Simulation summary

a shorted capacitor of wurtzite ZnO (0001) between Ta-ended TaC(111) electrodes, 8 cation planes thick, rock-salt TaC strained to fit the film, single domain
functional: r2SCAN+rVV10
remark: not checked against measurements
bulk ⟨Δz⟩ (mean out-of-plane polar cation–anion offset): 0.63 Å

a shorted capacitor of polar (Pca21) Hf0.5Zr0.5O2 (001) between Ta-ended TaN(111) electrodes, 8 cation planes thick, ordered alloy, rock-salt TaN strained to fit the film, abrupt single-domain model, polarization counted from cubic fluorite, with 1/2 H added for each outermost cation at its top interface, polarized toward the top interface
functional: r2SCAN+rVV10
remark: not checked against measurements
bulk ⟨Δz⟩ (mean out-of-plane polar cation–anion offset): 0.29 Å